* a-InGaZnO₄ obtained at a quenching rate of 270 K ps⁻¹, In atom (bonded to 5 O; 3.66 Å from the defect) at interstitial H (charge -1; as H on metal; nearest metals Zn at 1.7 Å, In at 2.0 Å, Zn at 2.1 Å, Ga at 2.7 Å and Ga at 3.4 Å): DFT-r2SCAN (remark: not checked against measurements; a learned potential made the glass; usually not the lowest form at this charge; without the cell's charged background, about 0.2 eV higher per unit of positive charge; with the core hole its sign may differ) initial-state In 1s core-level binding energy shift relative to the In average in the defect-free film 0.08 eV, ΔE_B(In 1s, initial state) with respect to the same site in the defect-free cell 0.03 eV